orthorhombic YAg$_2$F$_6$ in Immm by r2SCAN => ΔH$_f$ -2.65 eV per atom